Calculations on the (101) surface of HgZn2Se3 (space group Cc) with r2SCAN yield a surface energy σ of 0.3 J m⁻².
Calculations on cobalt in an interstitial position in Mg1 S3 Zn2 (space group Cmc21, no. 36) with the study of a defect (r2SCAN, against HSE06's band edges) yield a defect formation enthalpy at mid-gap EF under the growth conditions most favourable to the defect of 2.09 eV and a midgap interstitial formation energy E_form relative to the elemental phase of 2.09 eV.
With r2SCAN+U, we obtain for F16 Mn24 O32 Pb1 Si7 (space group Cm, no. 8) a total magnetic moment per atom of 0.0 Bohr magnetons per atom.
With r2SCAN+rVV10, we obtain for Ir3 Lu2 Os1 (space group P63/mmc, no. 194) a computed energy band gap of 0.0 eV.
Calculations on In1 La2 O2 (space group I4/mmm, no. 139) with r2SCAN yield a maximum on-site magnetic moment of 0.65 μ_B, a volume magnetization μ0M of 0.00 T and an E(lowest non-FM order) − E(FM) of -34 meV per magnetic atom.
Calculations on Al4 As4 Se1 Zn1 (space group R3m, no. 160) with HSE06 yield a computed direct band gap of 2.49 eV and a computed Eg^SOC of 2.04 eV.
Calculations on the (110) surface of Cd4TeSeS2 (space group I-42m) with band alignment in G0W0 (on r2SCAN's bands) yield a G0W0 ionization potential of 6.76 eV and an E_vac − E_CBM (G0W0, most stable face) of 4.93 eV.
Calculations on a (0 0 1) slab of Br2 Er2 O5 Sr3 (space group I4/mmm, no. 139) with HSE06, with the vacuum from r2SCAN (remark: 4f levels left out) yield a HSE06 ionisation potential (IP) for the lowest-energy facet of 7.23 eV and an electron affinity (EA) from the HSE06 hybrid functional of 2.40 eV.
With r2SCAN, we obtain for CsHf2(PO4)3 (space group R-3c) a mass density of 4.86 g/cm^3, an energy relative to competing phases of -44 meV/atom and an energy of cohesion of 6.20 eV per atom. Experiment gives it a density of 4.87 g/cm³ (single crystal, directly measured density).
Calculations on a (-2 2 1) slab of Fe4 Ga1 Mn1 (space group P-1, no. 2) with r2SCAN yield a surface energy σ of 2.0 J m⁻².
Calculations on a (10-11) slab of Al1 Lu3 O6 (space group R-3, no. 148) with r2SCAN yield a surface energy σ of 1.6 J m⁻².
Calculations on beryllium in an interstitial position in Al3 N4 Y1 (space group Cm, no. 8) with r2SCAN yield a volume occupied by a single inserted Be atom of 17.1 Å^3 and a M_tot(host cell + one Be atom) − M_tot(host cell) of 1.93 μ_B.
Calculations on B1 Hf2 In1 (space group P63/mmc, no. 194) with r2SCAN yield a volume per atom of 19 A^3/atom.
Calculations on Ca16 Ge1 Mo15 O48 (space group P-1, no. 2) with r2SCAN+U yield a maximum on-site magnetic moment of 1.12 μ_B and a volume magnetization μ0M of 0.02 T.
With r2SCAN, we obtain for a (2 1 3) slab of B1 K1 Li2 N2 (space group I4/mmm, no. 139) a surface energy σ of 0.7 J m⁻².
Calculations on Cu1 Ga1 Hg2 Se4 (space group I-4, no. 82) with HSE06 yield a computed direct band gap of 0.49 eV and a computed Eg^SOC of 0.39 eV.